Computed values

[PBEsol ΔSCF on r2SCAN+rVV10 geometries] Si0.5Ge0.5(100) with every Si–Ge dimer saturated by OH (on Si) and H (on Ge), adjacent dimers in a row oppositely oriented, N atom (in C8H25HfN4; bonded to H, 2 C and Hf) of reacted Hf(NMe2)4 (turned into C8H25HfN4 (with H from the slab, on O)), coverage = 0.82/nm2 (remark: its lab check passed, but had no case like this; one random arrangement of the alloy; other products may be lower): core-level N 1s binding energy (from the vacuum level of the adsorbate-free surface, calibrated to one measured line) = 404.23 eV